formula; system; method; remark; energy of the heaped or upright form less the flat-lying form [eV]
SiO2(101)-supported Re_3 (α-cristobalite phase, 2.4 –OSiMe3 and 2.4 –OH per nm² of surface); not reacted with the substrate; r2SCAN+rVV10; "this method missed its lab check; may include a change of the surface itself; an atom lies within the surface; rests on an intact structure that is metastable against reacting with the surface"; 0.04
Ta_2 cluster supported on a MoTe2 monolayer; not reacted with the substrate; r2SCAN+rVV10; "this method missed its lab check; the heaped form may be barely stable, or a saddle"; 1.26
2-atom Cu nanocluster on the Si(100)-(2×1) surface whose dimer atoms are each terminated by one Cl; not reacted with the substrate; rev-vdW-DF2; "the same calculation in r2SCAN+rVV10 missed its lab check; an atom lies within the surface; rests on an intact structure that is metastable against reacting with the surface"; -0.02
a 6-atom Pt cluster on β-Si3N4(10-10) with 4.5 NH2 and 4.5 NH per nm²; unreacted with the surface; HSE06+D3(BJ)//r2SCAN+rVV10; "the same calculation in r2SCAN+rVV10 missed its lab check; an atom lies within the surface; a lower flat form between the capping groups may have been missed; rests on an intact structure that is metastable against reacting with the surface; the flat form isn't level"; 0.31
a 6-atom Sb cluster on monolayer 1T-HfS2; unreacted with the surface; rev-vdW-DF2; "the same calculation in r2SCAN+rVV10 missed its lab check; the flat form isn't level"; -1.40
cluster of 6 Sb atoms on a single layer of 1T-SnS2; not reacted with the substrate; r2SCAN+rVV10; "this method missed its lab check; the flat form isn't level"; -1.93
3-atom Mn cluster on the bare InP(110) surface; not reacted with the substrate; r2SCAN+rVV10; "this method missed its lab check; an atom lies within the surface; rests on an intact structure that is metastable against reacting with the surface; the flat form isn't level"; -0.02
4-atom Zn cluster on hydroxylated monoclinic HfO2(-111), with 2.3 terminal OH and 2.3 bridging OH per nm²; not reacted with the substrate; HSE06+D3(BJ)//r2SCAN+rVV10; the same calculation in r2SCAN+rVV10 missed its lab check; -0.17